Compound	Space group	Theory	Auxiliary-field quantum Monte Carlo correction to the cohesive energy [eV atom⁻¹]
monoclinic AuGaSe2	C2	AFQMC on cohesion (against r²SCAN)	0.06
rhombohedral Zn3TeO6	R3	AFQMC on cohesion (against r²SCAN)	-0.03
monoclinic MoB2O6	Cm	AFQMC on cohesion (against r²SCAN)	-0.08
trigonal BeScON	P3m1	AFQMC on cohesion (against r²SCAN)	-0.10
monoclinic SrY2S4	C2/m	AFQMC on cohesion (against r²SCAN)	0.10
chalcopyrite AgAlTe2	-	AFQMC on cohesion (against r²SCAN)	0.07
tetragonal GaBAs2	I-42d	AFQMC on cohesion (against r²SCAN)	0.03
LiSnBr3	R3c	AFQMC on cohesion (against r²SCAN+rVV10)	0.02
CaSnO3	R-3	AFQMC on cohesion (against r²SCAN)	-0.05
hexagonal Al3BC3	P63/mmc	AFQMC on cohesion (against r²SCAN)	-0.14
orthorhombic MgB2C2	Pnnm	AFQMC on cohesion (against r²SCAN)	-0.17
triclinic Y2Zr2O7	P1	AFQMC on cohesion (against r²SCAN)	0.08
orthorhombic CsSrI3	Cmcm	AFQMC on cohesion (against r²SCAN)	0.09
rhombohedral ZrNbN3	R3c	AFQMC on cohesion (against r²SCAN)	0.23
rhombohedral ScInO3	R-3	AFQMC on cohesion (against r²SCAN)	-0.01
rhombohedral Rb2BaTe2O8	R-3m	AFQMC on cohesion (against r²SCAN)	-0.02
rhombohedral NaScGaZr2N5	R3m	AFQMC on cohesion (against r²SCAN)	0.10
tetragonal Be6SiC4	P-4m2	AFQMC on cohesion (against r²SCAN)	-0.16
KBe4P3	P4/mmm	AFQMC on cohesion (against r²SCAN)	-0.09
trigonal AlSiP	P3m1	AFQMC on cohesion (against r²SCAN)	0.09
monoclinic KLiO2	C2/m	AFQMC on cohesion (against r²SCAN)	0.00
theta-Al2O3	C2/m	AFQMC on cohesion (against r²SCAN)	-0.01
orthorhombic ScBO3	Cmcm	AFQMC on cohesion (against r²SCAN)	-0.08
rhombohedral HgMoSe2	R3m	AFQMC on cohesion (against r²SCAN+rVV10)	0.19